amorphous SiO2 with 4.1 OH per nm², MoCl5 adsorbed on a full inhibitor layer of (3-aminopropyl)triethoxysilane (bound by APTES + H* → SiC7H18NO2* + C2H6O; 1.4 per nm²), 1.45 nm² cell; transition-state theory on optB88-vdW//r²SCAN+rVV10 (remark: not checked against measurements; one patch of a glass that a learned potential made; the slab has a lower form; with estimated vibrations); Arrhenius desorption activation energy of the intact molecule at 400 °C 0.73 eV; lg(k_des/s⁻¹), molecular desorption, T = 250 °C 9.5; lg(k_des/s⁻¹), molecular desorption, T = 400 °C 11.1; lg(k_des/s⁻¹), molecular desorption, T = 550 °C 12.1
bare W(110), bis(cyclopentadienyl)dihydridomolybdenum adsorbed on a full inhibitor layer of butanethiol (bound by BuSH → C4H9* + S* + ½ H2; 2.7 per nm²), less one molecule per cell,, 1.48 nm² cell; transition-state theory on optB88-vdW//r²SCAN+rVV10 (remark: not checked against measurements; with estimated vibrations); Arrhenius desorption activation energy of the intact molecule at 250 °C 2.67 eV; lg(k_des/s⁻¹), molecular desorption, T = 150 °C -14.0; lg(k_des/s⁻¹), molecular desorption, T = 250 °C -7.9; lg(k_des/s⁻¹), molecular desorption, T = 350 °C -3.8
a-Si₃N₄ with 4.3 NH₂/nm² and 4.3 NH/nm², MoO2Cl2 adsorbed on a full inhibitor layer of benzenethiol (bound by PhSH + NH2* → C6H5S* + NH3; 3.4 per nm²), less one molecule per cell,, 1.16 nm² of surface per supercell; transition-state theory on optB88-vdW//r²SCAN+rVV10 (remark: not checked against measurements; one patch of a glass that a learned potential made; the slab has a lower form; with estimated vibrations); Arrhenius desorption activation energy of the intact molecule at 400 °C 1.11 eV; lg(k_des/s⁻¹), molecular desorption, T = 250 °C 6.6; lg(k_des/s⁻¹), molecular desorption, T = 400 °C 9.0; lg(k_des/s⁻¹), molecular desorption, T = 550 °C 10.5
pristine Ru(0001), phenylphosphonic acid adsorbed, 1.01 nm² of surface per supercell; transition-state theory on optB88-vdW//r²SCAN+rVV10 (remark: not checked against measurements); Arrhenius desorption activation energy of the intact molecule at 250 °C 3.08 eV; lg(k_des/s⁻¹), molecular desorption, T = 150 °C -17.2; lg(k_des/s⁻¹), molecular desorption, T = 250 °C -10.2; lg(k_des/s⁻¹), molecular desorption, T = 350 °C -5.4; lg(k_des/s⁻¹), molecular desorption, T = 450 °C -2.0